Calculated properties

When the complex formed by a Be substitutional on Ga and a Ge substitutional on Ga (BeGa–GeGa) in beta-gallium(III) oxide in C2/m (charge +1, spin 1/2, on the Ga site with 4 O at a mean 1.84 Å and the Ga site with 4 O at a mean 1.84 Å, about C1 symmetry, nucleus: O with 1 Be at 1.90 Å and 2 Ga at 2.09 to 2.12 Å, with the most spin) is calculated with HSE06 hybrid DFT, the p-projected spin magnetization within the atom's PAW sphere is 0.724 electrons.